Simulation summary

Crystal & Space group & Method & Remark & Enthalpy of mixing ΔH$_{mix}$ from the Immm end members La$_3$In$_2$ and Ce$_3$In$_2$ [meV/atom] \\
\hline
Ce$_2$In$_2$La & No. 44 & PET-OMat-S (machine-learned potential) & doubtful: the cell and its end members may not have kept one structure & 11.24 \\